Calculations on a Si-site vacancy near SiO2 on Si(001), model #3 (d = 2.1 Å into Si from interface 1, 4 bonded Si neighbours) with HSE06 (remark: one site in one model; the defect moves or rebonds away from this site; its rebonding leaves an atom further out short of a bond; this method missed its lab check) yield an isotropic 29Si hyperfine parameter at the most spin-polarized atom in charge state +1 of -507.7 MHz.